Simulation summary

At the HSE06 + SOC level, electrons in Be2Ge2AsP3 (C2) shows a Seebeck coefficient α for a doping density of 1e+18/cm³ at 600 K of -547 μV K⁻¹, a Seebeck coefficient α for a doping density of 1e+19/cm³ at 600 K of -352 μV K⁻¹, a Seebeck coefficient α for a doping density of 1e+20/cm³ at 600 K of -177 μV K⁻¹ and a Seebeck coefficient α for a doping density of 1e+21/cm³ at 600 K of -74 μV K⁻¹.
At the r2SCAN + SOC level, n-type carriers in rhombohedral strontium titanium oxide (SrTiO3) (R-3c, no. 167) shows a Seebeck coefficient α for a doping density of 1e+18/cm³ at 600 K of -711 μV K⁻¹, a Seebeck coefficient α for a doping density of 1e+19/cm³ at 600 K of -513 μV K⁻¹, a Seebeck coefficient α for a doping density of 1e+20/cm³ at 600 K of -317 μV K⁻¹ and a Seebeck coefficient α for a doping density of 1e+21/cm³ at 600 K of -139 μV K⁻¹.
According to r2SCAN + SOC, hole-type charge carriers in monoclinic Ag1 B1 Se2 (C2/c, no. 15) has a Seebeck coefficient α for a doping density of 1e+18/cm³ at 600 K of 625 μV K⁻¹, a Seebeck coefficient α for a doping density of 1e+19/cm³ at 600 K of 427 μV K⁻¹, a Seebeck coefficient α for a doping density of 1e+20/cm³ at 600 K of 235 μV K⁻¹ and a Seebeck coefficient α for a doping density of 1e+21/cm³ at 600 K of 69 μV K⁻¹.
At the r2SCAN + SOC level, n-type carriers in tetragonal cesium tin chloride (CsSn2Cl5) (I4/mcm, no. 140) shows a Seebeck coefficient α for a doping density of 1e+18/cm³ at 600 K of -610 μV K⁻¹, a Seebeck coefficient α for a doping density of 1e+19/cm³ at 600 K of -412 μV K⁻¹, a Seebeck coefficient α for a doping density of 1e+20/cm³ at 600 K of -227 μV K⁻¹ and a Seebeck coefficient α for a doping density of 1e+21/cm³ at 600 K of -114 μV K⁻¹.